{"formula": "initially adsorbate-free TiN(100) slab with O added at an areal density of 8.4 nm⁻²", "case": "recoil ejection of TiO from the surface, single trajectory, E_recoil = 16.47 eV, TiO with its bridging ligands kicked collectively along the outward normal, 1 Ti–N + 3 Ti–O + 1 O–Ti bonds to the surface, Ti depth 0.25 Å below the top atom, cell area 0.71 nm², 0 K", "xc": "r2SCAN molecular dynamics", "kinetic energy of the TiO along the normal (at 7.77 fs) [eV]": 14.49, "kinetic energy of the TiO along the normal (at 16.13 fs) [eV]": 11.45, "kinetic energy of the TiO along the normal (at 25.46 fs) [eV]": 8.67, "kinetic energy of the TiO along the normal (at 34.53 fs) [eV]": 6.63, "kinetic energy of the TiO along the normal (at 47.79 fs) [eV]": 4.57, "kinetic energy of the TiO along the normal (at 62.43 fs) [eV]": 3.13}
{"formula": "bare WC(0001), ending in W", "case": "ordered monolayer of the thiol C8H18S (R-SH → RS* + ½ H2, R = octyl)", "xc": "r2SCAN+rVV10 on rev-vdW-DF2 geometries", "remark": "this kind of calculation missed its lab check", "packing density with the lowest energy per molecule (out of 3.9, 4.55 and 5.47) [molecules/nm²]": 3.90}
{"formula": "m-ZrO2(-111) surface, adsorbate-free", "case": "reaction N2H4 → NHNH2* + H* (dissociative adsorption), cell area 1.33 nm²", "xc": "HSE06-D3(BJ)//r2SCAN+rVV10", "computed gap of the thin slab with its surface states (before the step) [eV]": 5.25, "highest occupied level of the slab (before the step, relative to vacuum) [eV]": -7.57, "lowest unoccupied level of the slab (before the step, relative to vacuum) [eV]": -2.32, "computed gap of the thin slab with its surface states (at the transition state) [eV]": 4.80, "computed gap of the thin slab with its surface states (with the products adsorbed) [eV]": 4.44}
{"formula": "amorphous In-Ga-Zn-O (In:Ga:Zn = 2:1:3)", "case": "O atom (bonded to 1 In, 1 Ga and 1 Zn; 3.34 Å from the defect) at an O vacancy (charge +2; the missing O was bonded to 2 In and 2 Zn; nearest metals In at 2.4 Å, In at 2.4 Å, Zn at 2.6 Å, Zn at 3.4 Å and Zn at 3.5 Å)", "xc": "r2SCAN", "remark": "not checked against measurements; a learned potential made the glass; without the cell's charged background, about 0.2 eV higher per unit of positive charge; with the core hole its sign may differ", "initial-state O 1s binding-energy shift (relative to its element's mean in the defect-free film) [eV]": -0.09, "initial-state O 1s binding-energy shift (relative to the same atom without the defect) [eV]": -0.01}
{"formula": "adsorbate-free anatase TiO2(101)", "case": "ordered monolayer of the thiol C11H25NS (R-SH → RS* + H*, R = 11-aminoundecyl, H* on a surface anion), Γ = 3.45 molecules nm⁻², 2/cell", "xc": "rev-vdW-DF2", "remark": "this kind of calculation missed its lab check; such tilts were far too large; protons moved, so the layer isn't quite the equation's product", "mean tilt of the tails from the surface normal [degrees]": 51}
{"formula": "the reaction SiH2I2* → SiH2I* + I* on Si-terminated tetragonal WSi2(112) precovered with 12.9 O per nm²", "case": "1.24 nm² cell", "xc": "rev-vdW-DF2", "remark": "this method missed its lab check on clean surfaces' barriers; the surface itself rearranges; may include a further rebuilding of the surface; only an estimate, as no saddle converged", "reverse activation barrier from the separately adsorbed products [eV]": 1.72, "energy of the transition state relative to the gas-phase reactant [eV]": 0.85}
{"formula": "amorphous GeSe2 with one added Ir atom", "case": "charge state 0, ground-state site in each structural model, averaged over models", "xc": "DD-PBE0 on r2SCAN geometries", "remark": "not checked against measurements; a learned potential made the glass; the guest binds to a flaw of the glass in some cells", "solution energy (against a free Ir atom) [eV]": -7.30}
{"formula": "amorphous In-Ga-Zn-O (In:Ga:Zn = 5:1:3)", "case": "O atom (neighbours Ga at 1.82 Å (which has 4 O), In at 2.07 Å (5 O), In at 2.19 Å (6 O)), quenched, defect-free, sample ID 5", "xc": "LAK ΔSCF on r2SCAN geometries", "remark": "not checked against measurements; a learned potential made the glass", "core-level O 1s binding-energy shift (relative to its element's mean in the defect-free film) [eV]": 0.31}
{"formula": "θ-TaN(0001), with a full layer of NH in the places of the next N", "case": "reaction N-H* + MoO2Cl2 → N-MoO2Cl* + HCl (first ligand exchange), 0.89 nm² cell", "xc": "transition-state theory on r2SCAN+rVV10", "remark": "this method missed its lab check on barriers; a higher saddle may lie on the way; a lower path may exist; a structure isn't fully relaxed; its electronic state is in doubt", "log10 of the rate constant of crossing the barrier in s⁻¹ (from the adsorbed state, 100 °C)": -0.6, "log10 of the rate constant of crossing the barrier in s⁻¹ (from the adsorbed state, 200 °C)": 1.9, "log10 of the rate constant of crossing the barrier in s⁻¹ (from the adsorbed state, 300 °C)": 3.5, "log10 of the rate constant of crossing the barrier in s⁻¹ (from the adsorbed state, 400 °C)": 4.7}
{"formula": "short-circuited Al(001)/PbZr0.5Ti0.5O3(001)/Al(001) capacitor with a tetragonal P4mm film", "case": "16 cation planes thick, ending in (Zr,Ti)O2 below and PbO above, ordered alloy, fcc Al strained to fit the film, abrupt single-domain model, polarized toward the top interface, planes counted from the interface that the polarization points away from", "xc": "r2SCAN+rVV10", "remark": "not checked against measurements; an electrode reconstructed", "out-of-plane polar cation-anion offset in cation plane 7 [Å]": 0.39, "out-of-plane polar cation-anion offset in cation plane 8 [Å]": 0.54, "out-of-plane polar cation-anion offset in cation plane 9 [Å]": 0.39, "out-of-plane polar cation-anion offset in cation plane 10 [Å]": 0.54, "out-of-plane polar cation-anion offset in cation plane 11 [Å]": 0.39, "out-of-plane polar cation-anion offset in cation plane 12 [Å]": 0.53}
{"formula": "GaN", "sg": "P63mc", "case": "Sc on Ga's site at the perfect basal screw dislocation, Burgers vector 1/3⟨11-20⟩, line along ⟨11-20⟩, core structure: shuffle set, in the middle of a six-membered ring, one defect per 12.7 Å of line", "xc": "HSE06 on r2SCAN geometries", "remark": "the same calculation in r2SCAN missed its lab check in Si", "binding energy to the dislocation (positive if they attract, charge 0) [eV]": 0.99}
{"formula": "cubic diamond (C)", "case": "Be_C–Sn_C pair, charge +1, spin 1/2, about Cs symmetry, nucleus: Be with 6 C at 1.67 to 1.85 Å and 1 Sn at 2.08 Å, part of the defect, 3.55 Å from the atom with the most spin", "xc": "PBEsol on HSE06 geometries", "isotropic ⁹Be hyperfine coupling a [MHz]": 0.75, "axial ⁹Be hyperfine coupling b (A∥ = a + 2b) [MHz]": -0.84, "quadrupole coupling eQVzz/h of ⁹Be [MHz]": 1.23, "net spin on the atom (in its Voronoi cell) [electrons]": 0.023}
{"formula": "hydroxylated m-HfO2(-111) termination (per nm²: 2.3 terminal OH, 2.3 μ-OH, 2.3 H2O)", "case": "N atom (bonded to 2 C and Hf; one of 3 alike) of intact adsorbed Hf(NEtMe)4, θ = 0.76 nm⁻²", "xc": "r2SCAN on r2SCAN+rVV10 geometries", "remark": "at best metastable, as a reacted form is lower; a bond of the surface opens", "Bader charge of N (ground state) [e]": -1.29, "Bader charge of N (with the core hole, counting its charge) [e]": -1.20, "adsorbate's gain of Bader electrons with the core hole (which overstates the charge transfer)": 0.11, "range of the initial-state N 1s shifts over the like atoms (highest less lowest) [eV]": 0.31}
{"formula": "MgZnO2 (Pmc2₁) with H replacing 1.56% of the O atoms, a dopant density of 6.6×10²⁰ cm⁻³", "case": "ordered alloy, periodic array of neutral dopants, site beside 2 Mg and 2 Zn, at the undoped r2SCAN lattice, site symmetry m", "xc": "r2SCAN", "remark": "not checked against measurements; another form is close in energy, and other methods may prefer it", "lattice strain along a if the cell were freed [%]": 0.108, "lattice strain along b if the cell were freed [%]": 0.159, "lattice strain along c if the cell were freed [%]": 0.125, "linear lattice strain per dopant density [Å³]": 1.97, "computed change in the band gap from the dopants' lattice strain alone [eV]": -0.013}
{"formula": "W", "sg": "Im-3m, #229", "case": "Rh diffusion by exchange with a vacancy, replacing tungsten, with a tungsten-site vacancy as its partner", "xc": "PBEsol on r2SCAN geometries", "remark": "the same calculation in r2SCAN missed its lab check on differences between solutes", "activation energy of diffusion with equilibrium vacancies [eV]": 4.50, "activation energy of diffusion at a fixed vacancy concentration [eV]": 1.09}
{"formula": "the aqueous cleavage of the Si-O bond of Si(CH3)(OH)2-OSiH3 (a cluster model of a low-k organosilicate) by OH⁻", "case": "1 further explicit water, etchant at 1 mol/L, associative path", "xc": "ωB97M-V/SMD//B3LYP-D4", "remark": "this method missed its lab check; with so few waters the separated reactants lie too high, so the etchant seems too reactive", "Gibbs energy of the reactant complex relative to the separated reactants (25 °C) [kJ/mol]": -24.1, "Gibbs energy of the first transition state relative to the separated reactants (Si-O forms and H transfer, 25 °C) [kJ/mol]": 28.7, "Gibbs energy of the intermediate relative to the separated reactants (adduct, 25 °C) [kJ/mol]": 1.1, "Gibbs energy of the second transition state relative to the separated reactants (Si-O breaks, 25 °C) [kJ/mol]": 6.0, "Gibbs energy of the product complex relative to the separated reactants (25 °C) [kJ/mol]": -26.6}